Task: estimate the DFT (r2SCAN) result for Lu2Al2GaN5 (R-3m).
Answer: volume per atom 10.5 A^3/atom

Q: What does DFT (r2SCAN) give for LiTaPtZn (F-43m)?
A: The volume per atom is 14.5 A^3/atom.